Simulation summary

crystal & space group & system & method & remark & result \\
\hline
rock-salt SrO & Fm$\bar{3}$m, no. 225 & Ta$_{\mathrm{Sr}}$ defect, substituted fraction x = 1/16 & DFT-LDA & doubtful & total spin magnetic moment of the cell 0.001 Bohr magnetons; largest on-site spin moment 0.000 Bohr magnetons \\
CsSrCO3F & Amm2 & Na substituting for Sr, 1 in 4 & TASK & - & total spin magnetic moment of the cell 0.999 Bohr magnetons; largest on-site spin moment 0.108 Bohr magnetons \\
Zr3GeO8 & I-42m & Mo substituting for Ge, 1 in 4 & r2SCAN meta-GGA & - & total spin magnetic moment of the cell 2 Bohr magnetons \\
ordered In$_{0.5}$Ga$_{0.25}$Al$_{0.25}$N & Amm2, no. 38 & neutral V$_{\mathrm{In}}$ defect, 32-atom supercell & DFT (PBEsol) & - & total spin magnetic moment of the cell 3 Bohr magnetons; largest on-site spin moment 0.574 Bohr magnetons \\
ilmenite CdSnO3 & R-3 & neutral Cd-on-Sn antisite, 40-atom cell & Hartree-Fock & - & total spin magnetic moment of the cell 2 Bohr magnetons; largest on-site spin moment 0.688 Bohr magnetons \\
AgRhGeS$_4$ & Imma, no. 74 & As$_{\mathrm{S}}$ defect (next to 1 Ag, 1 Ge and 2 Rh), substituted fraction x = 1/16 & optB86b-vdW & doubtful & total spin magnetic moment of the cell 0.002 Bohr magnetons; largest on-site spin moment 0.000 Bohr magnetons \\
MoTlOI$_4$ & P1, no. 1 & neutral V$_{\mathrm{I}}$ defect (site 2 of 2), 28-atom supercell & DFT-LDA & not the ground state; doubtful: the moment doesn't fit the electron count, so bands are partly filled on this k-mesh & total spin magnetic moment of the cell 4.375 Bohr magnetons; largest on-site spin moment 1.156 Bohr magnetons \\
ordered Mg$_{0.5}$Zn$_{0.5}$Se & P1, no. 1 & In$_{\mathrm{Zn}}$ defect (site 2 of 3), substituted fraction x = 1/6 & DFT (PBEsol) & doubtful & total spin magnetic moment of the cell 0.329 Bohr magnetons; largest on-site spin moment 0.068 Bohr magnetons \\
In$_2$Al$_5$P$_3$Sb$_4$ & Cm, no. 8 & neutral Al$_{\mathrm{P}}$ defect (next to 1 Al and 3 In), 42-atom supercell & DFT-LDA & doubtful & total spin magnetic moment of the cell 0.213 Bohr magnetons; largest on-site spin moment 0.011 Bohr magnetons \\
ordered In$_{0.125}$Ga$_{0.875}$Te$_{0.25}$Se$_{0.75}$ & P1, no. 1 & neutral V$_{\mathrm{Ga}}$ defect (site 1 of 7), 32-atom supercell & r2SCAN+D3(BJ) & doubtful: the moment doesn't fit the electron count, so bands are partly filled on this k-mesh & total spin magnetic moment of the cell 0.557 Bohr magnetons; largest on-site spin moment 0.049 Bohr magnetons \\
Mg$_2$SiO$_4$ & Cmc2$_1$, no. 36 & H$_{\mathrm{O}}$ defect (site 1 of 4), substituted fraction x = 1/24 & LMBJ & - & total spin magnetic moment of the cell 1 Bohr magnetons; largest on-site spin moment 0.139 Bohr magnetons \\
CuBiSeTe & - & neutral Se$_{\mathrm{Cu}}$ defect in a sheet, 32-atom supercell & r2SCAN meta-GGA & doubtful: the moment doesn't fit the electron count, so bands are partly filled on this k-mesh & total spin magnetic moment of the cell 0.778 Bohr magnetons; largest on-site spin moment 0.100 Bohr magnetons \\